Computed values

Crystal	Space group	Theory	Remark	E_mix (ref. GaAl2P2As and GaIn2P2As, both Cm) [meV/atom]
Al3As2Ga2InP4	No. 8	PBE	doubtful: it includes the strain energy of another functional's geometry	4.536